Calculations on the loss of one F atom from adsorbed SiF₂I to the Co/Si-terminated CoSi(100) surface, leaving SiFI* and F* with r2SCAN+rVV10//rev-vdW-DF2 (remark: the same calculation in rev-vdW-DF2 missed its lab check; no saddle was found on the path; the slab's lower magnetic state isn't used) yield an energy barrier of the proposed pathway from the adsorbed reactant of 0.61 eV. With RPBE//rev-vdW-DF2, we obtain for the reaction Ni(dmap)2(g) + 2 SiH3Cl(g) → NiSi(s) + 2 CH3N(CH3)CH2C(CH3)O(g) + SiCl2(g) + 4 H2(g) (dmap: 1-dimethylamino-2-propoxide) (remark: this method missed its lab check, putting depositions too far uphill) a reaction energy without zero-point or thermal corrections of 0.51 eV, a Gibbs free energy change at 200 °C for gaseous reactants and products each at 1 bar of -2.94 eV, a Gibbs free energy change at 300 °C for gaseous reactants and products each at 1 bar of -3.56 eV and a Gibbs free energy change at 400 °C for gaseous reactants and products each at 1 bar of -4.18 eV. Calculations on tricarbonyl(1,3-cyclohexadiene)ruthenium adsorbed on hydroxylated anatase TiO2(001), with 4.7 terminal OH per nm² (coverage 0.78 per nm², intact) with r2SCAN+rVV10 (remark: the real surface's reconstruction is left out) yield a surface deformation energy of 0.02 eV, a distortion energy of the adsorbate, E_dist,ads of 0.02 eV, an interaction energy of the deformed adsorbate and surface of -0.81 eV and an adsorption energy contribution from nonlocal vdW correlation of -0.48 eV. With DFT-r2SCAN, we obtain for N on O's site in amorphous Ga-Zn oxide (Ga:Zn = 2:1) (at an O site originally bonded to Ga at 1.84 Å, Ga at 1.86 Å, Ga at 1.89 Å) (remark: a learned potential made the glass; not checked against measurements, and a related check on crystals missed; the RPA puts such levels lower in energy; one site in one model) a trap depth Ec − Et (−/+) of 1.12 eV.